Calculated properties

PBEsol on HSE06 geometries predicts that an O$_{i}$ center in cubic indium(III) oxide (charge +1, spin 1/2, about C1 symmetry, nucleus: In with 5 O at 2.07 to 2.20 Å, 2.92 Å from the atom with the most spin) has a NQCC of ¹¹⁵In of -129 MHz and a net spin within the atom's Voronoi cell of 0.003 electrons.
HSE06 predicts that Ta on Mo's site beside O on S's site in free-standing monolayer 2H-MoS2 (remark: such sites, shapes and spins missed their lab check) has a Bader charge of the Ta atom in charge state 0 of 2.04 e, a d$_{NN}$(O–Ta), q = 0 of 2.00 angstrom, a Bader charge of the O atom in charge state 0 of -1.14 e, a N_↑ − N_↓ (q = -1) of 0.0 Bohr magnetons, a d$_{NN}$(Ta–O), q = -1 of 2.04 angstrom and a Bader charge of the Ta atom in charge state -1 of 2.02 e.
harmonic transition-state theory on r2SCAN+rVV10//rev-vdW-DF2 gives the reaction Nb(Cp)* → Nb* + (Cp)* on Si-terminated NbSi2(10-12) (remark: the same calculation in rev-vdW-DF2 missed its lab check on barriers; a much lower path may exist; DFT didn't follow the whole path) a lg(k$_{fwd}$/s⁻¹) at 200 °C of -22.2, a lg(k$_{fwd}$/s⁻¹) at 300 °C of -16.1 and a lg(k$_{fwd}$/s⁻¹) at 400 °C of -11.8.
RPBE at r2SCAN's lattice gives a Si$_{Hf}$-C$_{O}$ pair in m-hafnia (charge +4, at a 3-fold site of O, C1 symmetry, local vibrational mode: the 3rd highest of 3) (remark: its lab check passed, but had no case like this; may lie within the host's longitudinal optical band) a harmonic vibrational frequency of 841 cm^-1.
HSE06 predicts that interstitial H near the interface of pseudomorphic Si0.5Ge0.5 on Si(001) (1.4 Å into the Si from interface 1, bonded to 2 Si at charge +1, bonded to 1 Si at charge -1) (remark: one site in one model) has a M$_{tot}$ (spin) for charge state -1 of 0.00 Bohr magnetons, a shortest bond length of the H atom, to Si, charge state -1 of 1.647 angstrom and a q$_{IAO}$(H), charge state -1 of -0.23 e.
harmonic transition-state theory on r2SCAN+rVV10//rev-vdW-DF2 gives the reaction chd* → cyclo[CH2CHCHCHCHCH]* + H* on Si-terminated C54-TiSi2(111) (chd: 1,3-cyclohexadiene) (remark: the same calculation in rev-vdW-DF2 missed its lab check on barriers) a lg(k$_{fwd}$/s⁻¹) at 200 °C of 6.9, a lg(k$_{fwd}$/s⁻¹) at 300 °C of 8.1, a lg(k$_{fwd}$/s⁻¹) at 400 °C of 9.0, a log10(k$_{rev}$/s⁻¹) at 300 °C, per site at unit coverages of 8.0 and a log10 of the reaction probability per gas-surface collision at 300 °C of -2.7.
transition-state theory on rev-vdW-DF2//r2SCAN+rVV10 gives the reaction HfCp(NMe2)3 → C11H22HfN3* + H* (by C-H scission; HfCp(NMe2)3 = (cyclopentadienyl)tris(dimethylamido)hafnium) at a full inhibitor layer of ethanethiol (bound by EtSH → C2H5S* + ½ H2; 6.3 per nm²) on bare Ru(0001) surface (1.57 nm² cell, gas at 10 Pa) (remark: not checked against measurements; a product has no bond to the surface, and might desorb; an unconfirmed saddle; assumes that the H is carried off; with estimated vibrations) a log10(r$_{net}$ / s⁻¹) per site at 150 °C, competing reactions neglected of -33.3, a log10(r$_{net}$ / s⁻¹) per site at 250 °C, competing reactions neglected of -28.3 and a log10(r$_{net}$ / s⁻¹) per site at 350 °C, competing reactions neglected of -24.8.
HSE06 + Boltzmann transport with a constant mean free path predicts that CoHfAs (space group Pnma) (r2SCAN structure, axes b < a < c) (remark: the same calculation in r2SCAN missed its lab check; its Fermi surface is small, so slight doping could change this greatly) has an ordinary R$_H$ (B ∥ a, B → 0, 295 K) of -398 ×10⁻¹⁰ m³/C, a low-field Hall coefficient R$_0$ for H ∥ b at T = 295 K of -12.1 ×10⁻¹⁰ m³/C, a low-field ordinary R$_H$ (295 K, H ∥ c) of 252 ×10⁻¹⁰ m³/C and a direction-averaged initial slope dρ_H/dB of the ordinary Hall resistivity at 295 K (negative if electron-like) of -52.4 ×10⁻¹⁰ m³/C.
transition-state theory on r2SCAN+rVV10 predicts that the reaction O-H* + PCl3 → O-PCl2* + HCl on dried amorphous SiO$_2$ surface exposing strained Si sites (free OH density 1.4 nm⁻²) (1.45 nm² cell, gas at 10 Pa) (remark: this method missed its lab check on sticking probabilities; one patch of a glass that a learned potential made; the slab has a lower form; with estimated vibrations) has a log10 of the pre-exponential factor for the reaction from the adsorbed state in s⁻¹ at 250 °C of 11.4 and a base-10 logarithm of the unimolecular rate constant from the adsorbed state in s⁻¹ at 250 °C of -1.8.
r²SCAN gives Mn at the Σ27 (115)[1-10] symmetric tilt grain boundary in fcc Cu (substituting for Cu, 3.01 solute atoms per nm²) (remark: may depend on the cell's size) a d$_{min}$(Mn-Mn) of 2.53 angstrom, a closest Mn-Cu approach of 2.61 angstrom, a Bader partial charge on the Mn solute of 0.57 e, an expansion normal to the boundary relative to the clean boundary of 0.06 angstrom and a magnetic moment of the Mn impurity of 3.95 Bohr magnetons.
r2SCAN+rVV10 gives boron-doped AlN, hexagonal BN-like polymorph with planarity enforced, 16.7% cation-site doping (clamped to the wurtzite phase's (0001) plane at +1% biaxial strain, one quasi-random Al40B8N48 cell) (remark: not checked against measurements) a cell length a of 3.048 angstrom and a lattice constant c of 4.683 angstrom.
r²SCAN gives an In atom (bonded to 6 O at 2.09 to 2.34 Å) in amorphous In-Zn-O with In:Zn = 5:1 (defect-free, quenched sample 1) (remark: such values missed their lab check, which had only other elements; a learned potential made the glass) a ¹¹⁵In NQCC (C_Q) of -158 MHz and a quadrupole asymmetry parameter η of 0.32.